With r2SCAN+D3(BJ), we obtain for Y3Sc2SiTe5 (space group C2/m) (-1.6% biaxial strain in the (010) plane) a density of states within about 0.4 eV of the Fermi level of 0.276 states/eV per atom, an energy relative to the unstrained cell of 6.946 meV/atom and a mean in-plane stress, positive in tension of -2.517 GPa.
With DFT-HSE06, we obtain for Ag3TlHfS4 (space group P-43m) (remark: doubtful: two programs disagree under PBEsol) a transverse speed of sound in a polycrystal of 1.170 km/s and an elastic Debye temperature of 130.0 K.
Calculations on ZrTaV4 (space group Pmma) with DFT-PBEsol yield a density of states within about 0.4 eV of the Fermi level of 1.466 states/eV per atom.
Calculations on PtTeO (space group P4/mmm) with OFR2 yield a volume of 17.1 Å³/atom.